DFT results

Crystal; Space group; Case; Method; Remark; Result; expt.
triclinic ZrHf7CN7; P1; neutral vacant N site (site 5 of 7), simulation box of 32 atoms; PBEsol; -; "average nearest-neighbor outward relaxation at the defect site 0.037 Å; largest host-atom relaxation distance 0.070 Å"; -
trigonal MoHfC; P3m1; N substitutional on C, substituted fraction x = 1/9; RPBE; doubtful: it includes the strain energy of another functional's geometry; energy of substitution -0.84 eV; -
B1 YN; -; (110) surface, 20.8 Å thin film; HSE06@PBE; doubtful: the step to a band edge, which was taken from another method's bands, may not hold here; computed band-gap energy 1.11 eV; bulk YN (Fm-3m): band gap = 1.5 eV
tetragonal Ga2AlAs3; I-4m2; -; PBE; -; "unit-cell edge length a 4.060 Å; lattice constant c 17.20 Å; mass density 4.581 g/cm3; nearest-neighbor distance averaged over all atoms 2.483 Å; average nearest-neighbor distance around Al (CN = 4) 2.480 Å"; -
hexagonal VMoS4; P-6m2; Sc substitutional on vanadium, substituted fraction x = 1/4; r2SCAN; doubtful: a missing or small moment may come from starting with too little spin, or none; near-Fermi-level density of states (DOS, window half-width ≈ 0.4 eV) 0.297 states/eV per atom; -
monoclinic TiZrSiGe; Pm; neutral Si-on-Ge antisite defect (next to 2 Si, 5 Ti and 2 Zr), supercell size: 32 atoms, reference: pure elements; PBEsol; -; formation energy E_f -0.33 eV; -
monoclinic NbTaPdS6; Cm; nanosheet, 1 ML; PBE+D3(BJ); -; cleavage energy E_cl 0.52 J m-2; -
SnSiGe2; R3m; (11-20) surface, 6.2 Å film, hydrogen-capped; MACE-MPA-0 (machine-learned potential); -; E_surf with the bulk solid and H2 molecules as reference states 0.225 J m-2; -